Task: estimate the PET-OMAD-S (machine-learned potential) result for BaCaMg4Bi4 (space group Cmmm) (remark: doubtful: the cell and its end members may not have kept one structure).
Answer: energy of mixing ΔE_mix (reference states: BaMg₂Bi₂ and CaMg₂Bi₂, both in space group I4/mmm) 4.177 meV/atom